Computed values

Q: What does r²SCAN give for Ag replacing Au in Rh3AuZn4 (No. 47) (substitution level 1/4)?
A: The density of states within about 0.4 eV of the Fermi level is 0.321 states/eV per atom.

Q: What does optB88-vdW give for Al replacing Sn (10-fold site) in Pt2Sn3 (No. 194) (16.7% Al doping)?
A: The density of states within about 0.4 eV of the Fermi level is 0.308 states/eV per atom.

Q: What does vdW-DF3-opt2 give for Hf replacing Y in YScB4 (No. 191) (substitution level 1/9)?
A: The density of states within about 0.4 eV of the Fermi level is 0.307 states/eV per atom.

Task: estimate the LDA result for Fe3Al (triiron aluminide) (No. 123).
Answer: density of states within about 0.4 eV of the Fermi level 1.071 states/eV per atom, spin polarisation near the Fermi level -19.87 % and largest spin moment on one atom 2.393 μB
Measurements on Fe3Al (bcc, CsCl superlattice) find an ordered moment of 2.14 μB (for Fe, Fe II site).

Q: What does LDA give for a neutral O interstitial in Ca4Pd2N (I4/mmm) (35-atom cell)?
A: The density of states within about 0.4 eV of the Fermi level is 0.318 states/eV per atom.

Q: What does MS-B86bl give for V4CrMn (No. 123)?
A: The density of states within about 0.4 eV of the Fermi level is 0.875 states/eV per atom.

Task: estimate the r²SCAN result for Cu replacing Ga in Ba5Ga2Al3Sn (No. 187) (substitution level 1/6).
Answer: density of states within about 0.4 eV of the Fermi level 0.371 states/eV per atom

Task: estimate the r²SCAN+rVV10 result for Co replacing Pd in PdSe2 (palladium diselenide) (No. 205) (25% Co doping).
Answer: density of states within about 0.4 eV of the Fermi level 0.605 states/eV per atom

Q: What does optB88-vdW give for a neutral Sn-site vacancy (site 2 of 3) in ordered Sn0.1875Ge0.4375Si0.375 (No. 8) (calculated in a cell of 32 atoms)?
A: The density of states within about 0.4 eV of the Fermi level is 0.176 states/eV per atom.

Q: What does SCAN give for Mn2Ru4SbAs (No. 123)?
A: The density of states within about 0.4 eV of the Fermi level is 0.505 states/eV per atom, the spin polarisation near the Fermi level is 89.99 % and the largest spin moment on one atom is 3.717 μB.

Task: estimate the vdW-DF3-opt2 result for TiNi2Al (No. 194).
Answer: density of states within about 0.4 eV of the Fermi level 0.692 states/eV per atom

Task: estimate the GGA-PBEsol result for Sc3ZrCo8 (No. 160) (remark: doubtful: the cells may be in different spin or electronic states, so their differences needn't come from the stated change).
Answer: density of states within about 0.4 eV of the Fermi level 1.285 states/eV per atom

Q: What does r²SCAN+rVV10 give for Pb substituting for Sn in Ta3Sn (P4/mmm) (1 in 8)?
A: The density of states within about 0.4 eV of the Fermi level is 0.649 states/eV per atom.

Q: What does mBEEF give for Zr replacing Ir in D019 MoIr3 (8.33% Zr doping)?
A: The density of states within about 0.4 eV of the Fermi level is 0.659 states/eV per atom.

Task: estimate the rVV10 result for Ti2SbTe2 (No. 166).
Answer: density of states within about 0.4 eV of the Fermi level 0.880 states/eV per atom

Q: What does vdW-DF-cx give for Ta2AlC MAX phase (No. 194)?
A: The density of states within about 0.4 eV of the Fermi level is 0.315 states/eV per atom.

Task: estimate the r²SCAN+rVV10 result for Ag replacing Zn (next to 1 Al, 8 Au and 5 Zn) in Au5Zn4Al (No. 123) (substitution level 1/16).
Answer: density of states within about 0.4 eV of the Fermi level 0.216 states/eV per atom

Q: What does r²SCAN give for Al replacing Mg (site 1 of 2) in Mg2La (No. 194) (substitution level 1/24)?
A: The density of states within about 0.4 eV of the Fermi level is 0.953 states/eV per atom.

Task: estimate the r²SCAN+D3(BJ) result for the neutral In self-interstitial in Sr3Ag2In9 (No. 12) (calculated in a cell of 28 atoms).
Answer: density of states within about 0.4 eV of the Fermi level 0.311 states/eV per atom

Q: What does r²SCAN give for hcp hafnium (No. 194)?
A: The density of states within about 0.4 eV of the Fermi level is 0.813 states/eV per atom.

Q: What does GFN1-xTB (tight binding) give for a neutral Ti-on-Pt antisite (site 1 of 2) in TiSnPt2Se8 (P3m1) (36-atom cell) (remark: doubtful: the cell isn't fully relaxed)?
A: The density of states within about 0.4 eV of the Fermi level is 0.894 states/eV per atom.

Q: What does GGA-PBEsol give for CaNi4O8 (No. 166) (remark: doubtful: the moment doesn't fit the electron count, so bands are partly filled on this k-mesh)?
A: The density of states within about 0.4 eV of the Fermi level is 0.615 states/eV per atom, the spin polarisation near the Fermi level is 32.28 % and the largest spin moment on one atom is 1.234 μB.

Q: What does HISS+SOC give for a neutral W-site vacancy in Nb2WCrC2 (No. 99) (calculated in a cell of 24 atoms)?
A: The density of states within about 0.4 eV of the Fermi level is 0.314 states/eV per atom.

Task: estimate the r²SCAN result for CaMnRhP2 (I-4m2).
Answer: density of states within about 0.4 eV of the Fermi level 0.438 states/eV per atom